Calculated properties

According to r2SCAN+SOC, Nb3PtN in Pmmm has an E$_f$ of -0.72 eV per atom.
According to PET-OMAD-S+D3(BJ) (machine-learned potential), ordered BaTe$_{0.25}$S$_{0.75}$ in #221 has an E$_f$ of -2.06 eV per atom.